Computed values

Q: What does DFT (PBEsol) give for tetragonal ZnCd3Sc2Mg2 [P-4m2]?
A: The formation energy from the elements is -0.28 eV/atom.